DFT results

According to DFT (r2SCAN), Mo₉PtNiCu (space group P4mm) (+2.4% biaxial strain in the (001) plane) has a V/N of 14.9 A^3/atom.
At the TPSS level, ZrTiO4 (space group P-4m2) (at 5 GPa) shows a V/N of 10.3 A^3/atom.